First-principles data

formula  space group  case  method  remark  result
RhTiCl7  Pnnn  -  r2SCAN+U  -  cell volume per atom 27.1 Å3/atom
Zn4O(SeO4)3(111) surface  F-43c  -  r2SCAN meta-GGA  may be polar  surface energy per unit area 0.52 J/m^2
Mg2Si2AsP3  C2  -  G₀W₀@r2SCAN (with r2SCAN's spin-orbit coupling added)  -  smallest direct bandgap in single-shot GW (G₀W₀) with spin–orbit effects 2.27 eV; calculated energy difference between the lowest direct and fundamental quasiparticle gaps (G₀W₀ including spin–orbit coupling) 0.00 eV
K2BaO2(0001) surface  P-3m1  -  band alignment in G0W0 (on r2SCAN's bands)  -  G₀W₀ ionization energy (IE) of the lowest-energy facet 2.69 eV; G0W0 electron affinity -1.52 eV
Sr5V3O13  P-6  NM calculation  r2SCAN+U  -  cell volume per atom 15.6 Å3/atom
Ca2NbSbO7  Ima2  -  r2SCAN meta-GGA  -  magnetic moment per atom 0.00 μB per atom
ThFe2B2(100) surface  Fddd  NM calculation  r2SCAN meta-GGA  -  surface energy per unit area 2.31 J/m^2
LuIrAl4GeSi  R3m  -  r2SCAN meta-GGA  -  magnetic moment per atom 0.00 μB per atom
LiAgCu2HfTe2S2  Cmm2  -  DD-r2SCANH with spin-orbit coupling  -  calculated bandgap energy 2.46 eV
(CO2)(SO2F2)  P42cm  (110) surface  r2SCAN+rVV10  -  surface energy per unit area 0.11 J/m^2
arsenic sesquisulfide (As4S6)  Fd-3m  arsenic-on-sulfur antisite defect (AsS)  the study of a defect (r2SCAN+rVV10, along one configuration coordinate)  -  full width at half-maximum (FWHM) of the defect-related PL band at 300 K 0.37 eV; Huang–Rhys parameter S of the defect center 23.0
MgRuSi  P4/nmm  -  r2SCAN meta-GGA  -  cell volume per atom 16.7 Å3/atom
Zn3(IO6)(IO3)  R3  -  r2SCAN meta-GGA  -  density 5.58 g/cm^3; energy above the convex hull of competing phases 57 meV atom⁻¹; E_coh per atom 3.15 eV/atom
CaThSb2  R-3m  -  r2SCAN meta-GGA  -  ΔE_f -1.22 eV/atom
Ta4Ni48Ge12C  Cmmm  NM calculation  r2SCAN meta-GGA  -  cell volume per atom 11.3 Å3/atom
Ta3Ru8Al7  Cmmm  -  r2SCAN meta-GGA  -  ΔE_f -0.81 eV/atom
SrBiSbO6  P312  -  QSGW  -  minimum direct band gap (QSGW) 5.27 eV
La2Pd2Al(001) surface  Immm  -  RPBE  -  N adsorption energy (RPBE) -0.99 eV
In3AsSe3  R3m  -  r2SCAN+rVV10  -  cell volume per atom 28.5 Å3/atom
chromium dinitride (CrN2)  P63/mmc  (10-13) surface, NM calculation  r2SCAN meta-GGA  -  surface energy per unit area 2.68 J/m^2
Ni6Ga2O9  P-31m  -  HSE06 hybrid DFT  -  calculated bandgap energy 4.32 eV
CuMnVO4  P-1  -  r2SCAN+U  -  calculated E_g (direct) 1.72 eV
SiBCP  Pmn21  -  r2SCAN+rVV10  -  bulk modulus 196 GPa
HfV2O6  C2/m  -  HSE06 hybrid DFT  -  calculated E_g (direct) 2.82 eV
copper aluminium ditelluride (CuAlTe2)  P21/c  -  r2SCAN+rVV10  -  cell volume per atom 28.1 Å3/atom
LiHg2AlO4  P2/c  -  r2SCAN meta-GGA  -  weighted surface energy of the Wulff shape 0.48 J/m^2; surface area fraction of the dominant form on the equilibrium crystal shape 60 %; flatness of the Wulff construction 1.03; equilibrium crystal shape (ECS) elongation 2.6; sphericity of the Wulff shape 0.79; formation energy at a particle size of 5 nm -1.531 eV/atom
BaHfZrOs3PtAl2  Pmmn  -  DFT (PBEsol)  -  cell volume per atom 19.1 Å3/atom
Ta36AuSi17C18  P-6m2  -  r2SCAN meta-GGA  -  density 12.40 g/cm^3
Ti6Si8SbSe  Imm2  -  r2SCAN meta-GGA  -  ΔE_f -0.64 eV/atom
KY2Th6Al14Te2  R-3m  -  r2SCAN meta-GGA  -  E_surf for the lowest-energy termination of the most easily formed face 0.44 J/m^2; WF of the most easily formed facet in its most stable termination 1.04 eV
Ca6Lu2O9  P-3m1  -  r2SCAN meta-GGA  -  shear elastic modulus 71 GPa; elastic modulus 180 GPa
Li2Ba2SrCaSi2N6  C2/c  -  HSE06 hybrid DFT  -  calculated bandgap energy 2.72 eV